{"compound": "Cd₄MgTe₃S₂", "space_group": "Cm, no. 8", "method": "LDA", "average electron effective mass [m_e]": 0.08}
{"compound": "Ga₂InAlSb₃As", "space_group": "Cm, no. 8", "method": "mBJ", "remark": "doubtful", "average electron effective mass [m_e]": 0.16}
{"compound": "Al₆PAs₃Sb₂", "space_group": "P3m1, no. 156", "method": "GAM", "average electron effective mass [m_e]": 0.14}
{"compound": "SnCdNaRbCl₆", "space_group": "R3, no. 146", "method": "vdW-DF3-opt2", "average electron effective mass [m_e]": 0.55}
{"compound": "PbZnK₂O₄", "space_group": "P2/m, no. 10", "method": "EV93", "average electron effective mass [m_e]": 0.40}
{"compound": "Ga₂ZnCu₂Se₅", "space_group": "Cm, no. 8", "method": "r2SCAN+SOC", "remark": "doubtful: the gap is so narrow that the bands may be inverted", "average electron effective mass [m_e]": 0.07}
{"compound": "InTl₂Sc₃S₆", "space_group": "C2/m, no. 12", "method": "HSE06", "remark": "doubtful", "average electron effective mass [m_e]": 0.67}
{"compound": "AlInTe₃", "space_group": "Cmc2₁, no. 36", "method": "r2SCAN+D3(BJ)", "average electron effective mass [m_e]": 0.51}